Computed values

formula & symmetry & functional & remark & formation energy referenced to the Pmn21 phases of Cu2MnGeS4 and Cu2MnSiS4 [meV/atom] \\
\hline
Cu4 Ge1 Mn2 S8 Si1 & No. 6 & rSCAN & doubtful: it includes the strain energy of another functional's geometry & 0.692 \\